Simulation summary

crystal; space group; case; functional; result
SrCa5O6; C2/m; -1.5% biaxial strain in the (001) plane, other dimensions held; SevenNet-0 (machine-learned potential); "strain-induced change in total energy 5.067 meV atom⁻¹; mean biaxial stress (tension positive) -3.781 GPa"
chalcopyrite zinc tin nitride; I-42d; under uniaxial strain of +2% in the [001] direction, other dimensions fixed; PET-MAD-S 1.6 (machine-learned potential); "strain-induced change in total energy 3.431 meV atom⁻¹; σ (uniaxial, tension positive) 4.075 GPa"
Cu2CdSnSSe3; Cm; +1% uniaxial strain along [010]; DFT-PBEsol; "strain-induced change in total energy 0.493 meV atom⁻¹; σ (uniaxial, tension positive) 0.686 GPa"
hexagonal Ni3InSn2; P6/mmm; (0001) biaxial strain, ε = +1.5%; PET-OMat-S (machine-learned potential); "strain-induced change in total energy 5.034 meV atom⁻¹; mean biaxial stress (tension positive) 2.912 GPa"
Al2B3N5; I-4m2; -1% biaxial strain in the (100) plane; DFT-PBEsol; "strain-induced change in total energy 3.720 meV atom⁻¹; mean biaxial stress (tension positive) -7.705 GPa"
monoclinic In4SnO8; C2/m; under uniaxial strain of -2.4% in the [001] direction, other dimensions fixed; MACE-MPA-0 (machine-learned potential); "strain-induced change in total energy 4.974 meV atom⁻¹; σ (uniaxial, tension positive) -4.417 GPa"
tetragonal ordered Sn0.75Ge0.25O2; P-4m2; (110) biaxial strain, ε = -2%; r2SCAN+D3(BJ)-ATM; "strain-induced change in total energy 6.833 meV atom⁻¹; mean biaxial stress (tension positive) -4.328 GPa"
trigonal ordered Ba0.5Sr0.5AgP; P-3m1; (0001) biaxial strain, ε = -1.2%; N12; "strain-induced change in total energy 3.303 meV atom⁻¹; mean biaxial stress (tension positive) -2.026 GPa"
3R-LaCuO2; -; biaxially strained by +2.4% in the (0001) plane, cell otherwise fixed; PET-OMAD-S (machine-learned potential); "strain-induced change in total energy 15.20 meV atom⁻¹; mean biaxial stress (tension positive) 4.017 GPa"
trigonal HfSn4S6Se4; P3m1; (0001) biaxial strain, ε = +0.75%; rVV10; "strain-induced change in total energy 1.056 meV atom⁻¹; mean biaxial stress (tension positive) 0.905 GPa"
orthorhombic sulfur; C222_1; (001) biaxial strain, ε = +0.75%; PET-OMAD-S+D3(BJ) (machine-learned potential); "strain-induced change in total energy 0.242 meV atom⁻¹; mean biaxial stress (tension positive) 0.235 GPa"
rhombohedral HfSnPtSe6; R3; (0001) biaxial strain, ε = -2.4%; vdW-DF3-opt2; "strain-induced change in total energy 10.19 meV atom⁻¹; mean biaxial stress (tension positive) -2.637 GPa"
trigonal InGa5Bi6; P3m1; (0001) biaxial strain, ε = -2%; PET-OMAD-S (machine-learned potential); "strain-induced change in total energy 5.994 meV atom⁻¹; mean biaxial stress (tension positive) -1.526 GPa"
InGeS3; C2/m; -3% biaxial strain in the (001) plane, other dimensions held; rVV10; "strain-induced change in total energy 15.24 meV atom⁻¹; mean biaxial stress (tension positive) -3.731 GPa"
monoclinic SnSi6C; Pm; biaxially strained by -2.25% in the (100) plane, cell otherwise fixed; HISS; "strain-induced change in total energy 15.58 meV atom⁻¹; mean biaxial stress (tension positive) -6.796 GPa"
orthorhombic RuGa2; Fddd; biaxially strained by +2% in the (100) plane, cell otherwise fixed; DFT-PBEsol; "strain-induced change in total energy 14.58 meV atom⁻¹; mean biaxial stress (tension positive) 7.974 GPa"
monoclinic ordered Cs1.5K0.5LiP; Pm; shear strain of +2.25% between the [001] and [010] directions; DFT-PBEsol; "strain-induced change in total energy 0.435 meV atom⁻¹; shearing stress 0.192 GPa"
trigonal ordered Si0.5Ge0.5; P-3m1; (0001) biaxial strain, ε = +0.75%; PET-OMat-S (machine-learned potential); "strain-induced change in total energy 1.393 meV atom⁻¹; mean biaxial stress (tension positive) 1.335 GPa"
PtAg3; Pm-3m; +2% uniaxial strain along [001], other dimensions held; EAM (force field); "strain-induced change in total energy 3.193 meV atom⁻¹; σ (uniaxial, tension positive) 3.070 GPa"
orthorhombic ordered In0.8Ga0.2P0.2As0.8; Imm2; under uniaxial strain of -1.6% in the [010] direction; r2SCAN+SOC; "strain-induced change in total energy 1.924 meV atom⁻¹; σ (uniaxial, tension positive) -1.449 GPa"
tetragonal ordered Sc0.5In0.5N; P-4m2; under uniaxial strain of +1.5% in the [001] direction, other dimensions fixed; SevenNet-l3i5 (machine-learned potential); "strain-induced change in total energy 1.664 meV atom⁻¹; σ (uniaxial, tension positive) 2.323 GPa"
trigonal Pb3Sn3S2Se4; P-3m1; under uniaxial strain of +0.75% in the [1-100] direction; rev-vdW-DF2; "strain-induced change in total energy 0.290 meV atom⁻¹; σ (uniaxial, tension positive) 0.433 GPa"
monoclinic ZrTeS4; P2/m; shear strain of +3.6% between the [100] and [010] directions; r2SCAN+D3(BJ); "strain-induced change in total energy 0.904 meV atom⁻¹; shearing stress 0.337 GPa"
orthorhombic CsPbBr3; Pnma; +1.6% uniaxial strain along [001]; vdW-DF3-opt2; "strain-induced change in total energy 0.596 meV atom⁻¹; σ (uniaxial, tension positive) 0.324 GPa"